At the PBE level, Ir on P-terminated 3-atomic-layer ZnS on Si(110) shows an electron Schottky barrier of 1.24 eV, a midgap state density (log10) of 12.67 per eV and cm² and an interfacial separation energy of 0.409 J/m².
At the r²SCAN level, Si, doped with 10^18.15 cm⁻³ Al, grown at 1200 °C shows a log10 hole carrier concentration (cm-3) of 18.07, a log10 dopant solubility [cm^-3] of 19.92 and a supersaturation in energy terms of -0.652 eV.
At the r2SCAN level, PuAl4 (I4/mmm) shows a magnetic moment of 0.00 μB per atom.
According to r2SCAN, monoclinic Cs2Se2SiTe (C2/m) has an E_form of -1.06 eV/atom.